DFT results

When a sheet of molybdenum rhenium sulfide (MoReS$_4$) (+1.6% equibiaxial in-plane strain) is calculated with PBE, the mean nearest-neighbour distance is 2.396 Å, the separation of the outermost nuclei along the surface normal is 3.185 Å, the shortest center-to-vertex distance in the S coordination polyhedron is 2.381 Å and the distance from sulfur to the furthest atom in its first coordination sphere is 2.472 Å.
When rhombohedral ordered NaCl$_{0.8}$Br$_{0.2}$ (space group R$\bar{3}$m) ((0001) biaxial strain, ε$_∥$ = -2.25%, ε$_⊥$ = 0) is calculated with PBEsol, the mean nearest-neighbour distance is 2.777 Å, the shortest center-to-vertex distance in the Na coordination polyhedron is 2.766 Å and the distance from sodium to the furthest atom in its first coordination sphere is 2.873 Å.
We ran r2SCAN on orthorhombic ordered SrHf$_{0.5}$Zr$_{0.5}$O$_3$ (space group Pmm2) (lattice fixed to that of Sr$_2$HfTiO$_6$) and found that its mean nearest-neighbour distance is 2.146 Å and its average distance from the Zr site to its 6 nearest neighbors is 2.017 Å.
We ran r2SCAN on AgCu2Al3 (space group Fmm2) (+1.6% biaxial strain in the (001) plane, other dimensions held) and found that its mean nearest-neighbour distance is 2.531 Å, its shortest center-to-vertex distance in the Cu coordination polyhedron is 2.401 Å and its distance from copper to the furthest atom in its first coordination sphere is 2.760 Å.